Formula, Symmetry, System, Theory, Remark, Result
MgCdZnSe3, Imm2, "Fe substituting for Zn, 1 in 5", hybrid DFT (HSE06), -, theoretical largest Eg near the Fermi energy 2.313 eV; theoretical energy of the lowest unoccupied state relative to the highest occupied state 2.313 eV; M_tot per cell 4 μ_B; maximum site-projected spin moment 3.564 μ_B
barium cuprate, P3_121, -, hybrid DFT (HSE06), -, theoretical band gap Eg 0.00 eV
Ta4Ru5Zn, P4/mmm, "(110) facet, 4.5 Å film", hybrid DFT (HSE06), doubtful, density of states within about 0.2 eV of the Fermi energy 0.536 states/eV per atom
Li2SnI4, P-1, "neutral V_I (5-fold site), 35-atom cell", hybrid DFT (HSE06), -, theoretical energy of the lowest unoccupied state relative to the highest occupied state 0.861 eV; M_tot per cell 1 μ_B; maximum site-projected spin moment 0.253 μ_B
Ti3HfCN3, Pm-3m, "neutral N vacancy, 32-atom cell, from the pure elements", DFT-PBEsol, -, E_form 3.05 eV
Au2Ag6Sb, Immm, "(010) facet, 4.3 Å film", r2SCAN+rVV10, doubtful, workfunction 4.12 eV
ordered Ba3Mo0.5W1.5O9, R3, -, GAM, -, me* 5.37 m_0
SrCu2As2, P4/nmm, -, hybrid DFT (HSE06), -, density of states within about 0.2 eV of the Fermi energy 0.281 states/eV per atom
SrHgSn, Cmc2_1, "neutral V_Sr, 24-atom cell, from the pure elements", PET-MAD-S 1.6 (machine-learned potential), -, E_form 2.84 eV
TiMo4, R-3m, "(0001) facet, 13.6 Å film", DFT (r2SCAN), -, density of states within about 0.2 eV of the Fermi energy 0.622 states/eV per atom
MgHfPt2Sb2, I-42d, "(110) facet, 8.9 Å film", PET-MAD-S 1.6 (machine-learned potential), -, E_surf 1.22 J m-2
Mn2Pt3Ni5, P4/mmm, "Pd_Ni (site 2 of 3), 10% Pd", DFT-PBEsol, -, density of states within about 0.4 eV of the Fermi energy 1.316 states/eV per atom; spin polarisation near the Fermi level -8.89 %; M_tot per cell 20 μ_B; maximum site-projected spin moment 3.405 μ_B